DFT results

Q: What does PET-OMAD-S (machine-learned potential) give for the Mg-Au-Al compound MgAu2Al [P4/mmm, tetragonal]?
A: The incompressibility is 105 GPa.

Task: estimate the r2SCAN meta-GGA result for AgPS [Pnma, orthorhombic] (-2.4% biaxial strain in the (001) plane).
Answer: V/N 20.3 Å³ per atom